Within r²SCAN, W_Sc at the Al3Sc(111)//Ti(0001) CSL interface (Sc site, d = 1.3 Å from interface, 0.87 nm²/solute atom, surface cells 1:4, twist θ = 0°, ε(Ti) = -1.6% and -1.6%) (remark: not checked against measurements; an idealized interface, with no sites tried inside the Ti) is found to have a segregation energy from a substitutional site in bulk Al3Sc (negative if bound) of -1.19 eV. A magnesium–carbon defect pair (Mg_Hf–C_O) in hafnium zirconate [Pc, #7] (polar orthorhombic phase, Hf and Zr in alternate (001) planes, charge -1, spin 1/2, on the O site with 2 Hf and 1 Zr at a mean 2.11 Å, about C1 symmetry, nucleus: Mg with 6 O at 1.96 to 2.44 Å and 1 C at 2.33 Å, part of the defect, 2.33 Å from the atom with the most spin) was studied in HSE06 (remark: the isotropic part lacks core polarization), where its isotropic ²⁵Mg hyperfine coupling a equals 2.53 MHz and its axial ²⁵Mg hyperfine coupling b (A∥ = a + 2b) equals -0.48 MHz. Within ωB97M-V/SMD//B3LYP-D4, In-O bond cleavage of the In(OH)2(H2O)-OZn(OH)(H2O)2 cluster for an oxide of In, Ga, Zn or Sn such as IGZO or ITO, by HF in aqueous solution (3 additional explicit H₂O, etchant at 1 mol L⁻¹, path starting with binding of the new group at the metal center) (remark: this method missed its lab check; the change with temperature is unreliable; the metal has fewer neighbors than in many solids, so may react far more easily than its film; the metal may hold too few waters; ωB97M-V's barriers on metals are below measured ones; forms with a further bridge, which can be much lower, were left out) is found to have a Gibbs energy barrier at 80 °C (largest rise from the reactants or any minimum reached first) of 35.2 kJ/mol and a log10 of the Eyring rate per bond in s⁻¹ (80 °C, 1 mol/L of etchant) of 7.7. Within PBEsol on r2SCAN geometries, La migration by the vacancy mechanism in TaN [P-6m2] (on Ta's site, paired with a vacancy of Ta) (remark: the same calculation in r2SCAN missed its lab check; may not be converged with the cell's size; a structure wasn't relaxed in its final electronic state) is found to have an activation energy of diffusion at a fixed vacancy concentration of 2.44 eV. A hydrogen–zirconium defect pair (H_i–Zr_Y) in cubic yttrium(III) oxide [Ia-3, #206] (charge -1, spin 1/2, on the Y site with 6 O at a mean 2.28 Å, about C1 symmetry, nucleus: O with 1 Zr at 2.18 Å and 3 Y at 2.25 to 2.30 Å, 2.18 Å from the atom with the most spin) was studied in HSE06, where its isotropic ¹⁷O hyperfine coupling a equals -8.28 MHz, its axial ¹⁷O hyperfine coupling b (A∥ = a + 2b) equals -3.88 MHz, its quadrupole coupling eQVzz/h of ¹⁷O equals -1.16 MHz, its field-gradient asymmetry η equals 0.41, its net spin on the atom (in its Voronoi cell) equals 0.061 electrons and its net s spin on the atom (in its PAW sphere) equals 0.001 electrons. Within rev-vdW-DF2 with HSE06 band edges, interstitial potassium (K_i) in paraguanajuatite (bismuth triselenide) (using elemental reference phases for the atomic chemical potentials) (remark: a lower state may be missing; not converged with the cell's size; not checked against measurements) is found to have a formation energy with Fermi level in mid gap of -0.94 eV and a most stable charge with Fermi level in mid gap of 1 e. Within r2SCAN+rVV10//rev-vdW-DF2, the reaction TiBr2* → TiBr* + Br* on Si/Ti-terminated C54-TiSi2(131) (axes a < b < c) (remark: the same calculation in rev-vdW-DF2 missed its lab check; the saddle has no imaginary mode on a rigid slab) is found to have an activation barrier from the adsorbed reactant of 1.04 eV. Within PBEsol, the band of the C-H stretch of CH bonded to two C and Ru (5 modes per cell) at the reacting site after the step RuCp2 → Ru(C5H5)* + C5H5* on Ir(111), with a quarter layer of O in fcc hollows (2×2) (cell area 1.0 nm²) (remark: not checked against measurements; the product may have lower forms) is found to have an infrared intensity (per cell, field normal to the surface) of 1.1 km/mol.